[r2SCAN+rVV10] InSc2Sb (R-3m): ΔH_f = -0.66 eV/atom
[DFT-PBEsol] MgLaNS (R3m): ΔH_f = -1.45 eV/atom
[DFT-r2SCAN] SrHfNbVO8 (Cm): ΔH_f = -3.12 eV/atom
[PET-OMat-S (machine-learned potential)] RbZnP (P63/mmc): ΔH_f = -0.43 eV/atom
[optB88-vdW] SnGe2 (Imm2): ΔH_f = 0.03 eV/atom
[PET-OMat-S (machine-learned potential)] ZnSn2 (C2/m) (remark: doubtful: it relaxed to a cell whose proportions differ from the given one's by over 8%): ΔH_f = 0.11 eV/atom
[RPA@r2SCAN] GaYH6 (R-3m): ΔH_f = 0.02 eV/atom
[BEEF-vdW] NiCo2Ge3 (C2/m): ΔH_f = -0.01 eV/atom
[r2SCAN+rVV10] Al4PtCuTa4 (Amm2) (remark: doubtful: it includes the strain energy of another functional's geometry): ΔH_f = -0.37 eV/atom
[PET-MAD-S 1.6 (machine-learned potential)] GaZr3C (Pm-3m): ΔH_f = -0.69 eV/atom
[r2SCAN+rVV10+SOC] WRh2Al (P4/mmm): ΔH_f = -0.63 eV/atom
[DFT-PBEsol] K2SbBr5 (C2): ΔH_f = -1.30 eV/atom
[DFT-HSE06] GaAlSe5 (I-4): ΔH_f = -0.54 eV/atom
[PET-OMat-S+D3(BJ) (machine-learned potential)] In3AlP3Bi (Cm): ΔH_f = -0.12 eV/atom
[DFT-HSE06] Al4Se3Po2 (C2/m): ΔH_f = -0.46 eV/atom
[DFT-PBEsol] Cu3YCa2 (P4/mmm): ΔH_f = -0.08 eV/atom
[DFT-HSE06] CSi9 (Imm2) (remark: doubtful: it includes the strain energy of another functional's geometry): ΔH_f = 0.12 eV/atom
[LAK] NaScSSe (R3m) (remark: doubtful: it includes the strain energy of another functional's geometry): ΔH_f = -1.81 eV/atom
[mBEEF] NiYSb (P63/mmc): ΔH_f = -0.95 eV/atom
[r2SCAN+rVV10] SnHf2S4Se2 (Cm): ΔH_f = -1.31 eV/atom
[DFT (LDA)] IrW (P4/mmm): ΔH_f = -0.30 eV/atom
[r2SCAN+D3(BJ)] HgI2Cl (P1): ΔH_f = -0.60 eV/atom
[DFT (LDA)] Cr4Ti4C3N (I4mm) (remark: doubtful: it includes the strain energy of another functional's geometry): ΔH_f = -0.81 eV/atom
[DFT-PBEsol] Zn6Ti3SiGe2 (C2/m): ΔH_f = -0.35 eV/atom